Simulation summary

At the r2SCAN meta-GGA level, LuMn$_{2}$O$_{5}$ [Pbam, #55] shows a free path beyond which half of the heat is carried at 300 K by the Boltzmann equation in r2SCAN of 74.5 nm and a share of the heat-carrying phonons' scattering that is by four-phonon collisions at 300 K by the Boltzmann equation in r2SCAN of 4.2 %. According to HSE06 with spin-orbit coupling where it matters, averaged at 300 K, over all directions, AgCd2GaO4 [I-42m] has a mean hole mass in HSE06 of 2.99 mₑ. According to PBEsol+U, on the structure from r2SCAN, of the electrons alone, at long wavelengths, Cd3MnTe4 [I-42m] has a refractive index of 2.874 and a birefringence of 0.003. At the AMSET without the carriers' screening of phonons (r2SCAN's bands fitted to HSE06's, with spin-orbit coupling) level, MgCd2ZnO4 [Imma] shows a mobility of holes at 900 K by AMSET of 2 cm²/(V s), a peak power factor with holes at 900 K by AMSET of 16.1 μW/(cm K²), a Seebeck coefficient with 10¹⁹ holes per cm³ at 900 K by AMSET of 613 μV/K, a peak figure of merit with holes at 900 K for an assumed lattice of 1.01, a mobility of holes at 900 K by AMSET along the second-best axis of 2 cm²/(V s) and a rate at which polar phonons scatter holes in the pure crystal at 900 K of 734.5 per ps. According to HSE06 hybrid DFT, Ho$_{2}$MgGeO$_{6}$ [P2$_{1}$/c, #14] (remark: 4f levels left out) has a calculated band gap of 6.67 eV. According to r2SCANh, Ti$_{2}$SnO$_{6}$ [P$\bar{3}$1m, #162] has a volume of 10.7 Å³ per atom. At the r2SCAN meta-GGA level, the (010) surface of Fe8Ga2Ge [C2/m] shows a surface energy of 1.89 J/m². At the PBEsol, with independent particles level, AcMgPb [I4/mmm, #139] (gap: HSE06, wavelength: 365, period: 100, width: 30, height: 150) shows a film's refractive index n at 365 nm of 2.17 and a film's extinction coefficient k at 365 nm of 3.31. According to r2SCAN meta-GGA, NdCu4Hg [F-43m, #216] (remark: 4f moments left out) has a net moment of 0.00 μB per atom. According to r2SCAN+U, NiNbO$_{3}$ [P$\bar{1}$, #2] has a free path beyond which half of the heat is carried at 300 K by the Boltzmann equation in r2SCAN+U of 53.1 nm and a share of the heat-carrying phonons' scattering that is by four-phonon collisions at 300 K by the Boltzmann equation in r2SCAN+U of 4.1 %. According to r2SCAN meta-GGA, Y4In2O [I4/mmm] has a transmittance of daylight through a film 10 nm thick of 39 %, a plasmonic quality −ε1/ε2 at 633 nm of 0.15, a reflectance at 633 nm of 51 %, a contrast of the reflectance between polarisations at 633 nm of 5 points, a mean ε2 of the transitions between bands from 800 to 2500 nm of 31.2 and a mean absorption of a small sphere in water from 700 to 1350 nm of 5.7 μm² per μm³. According to r2SCAN meta-GGA, a (100)-oriented SrAlSiN$_{3}$ surface [P2$_{1}$, #4] has an ionization potential of 3.60 eV.